Computed values

Q: What does PBEsol give for the (100) surface of WTiO4 in Pmn21 (5.7 Å film)?
A: The ionization energy is 4.22 eV.